Si(100)-(2×1) with H-Si-Si-H surface dimers, reaction Si-H* + SiH(NMe2)3 → Si-SiH(NMe2)2* + HNMe2 (ligand exchange on a hydrogen-ended surface), 1.18 nm² cell by ωB97M-V//r2SCAN+rVV10 (remark: not checked against measurements) -> adsorption energy before reaction (negative if bound) -0.66 eV, reaction energy (from the separated reactants to the separated products) 0.09 eV, reaction energy (from the separated reactants to the adsorbed products, before desorption) -0.27 eV, desorption energy of the gaseous product 0.36 eV
(101)-oriented α-cristobalite SiO2 with 4.9 single surface silanol groups per square nanometer, etch step (*O)3Si(CF3) + HCl(g) → (*O)2SiCl(CF3) + *OH (HCl breaking the Si-O back bond), 1.63 nm² cell by HSE06-D3(BJ)//r2SCAN+rVV10 with a CCSD(T) cluster correction (remark: not checked against measurements) -> adsorption energy before reaction (negative if bound) -0.39 eV, reaction energy (from the separated reactants to the product) 0.41 eV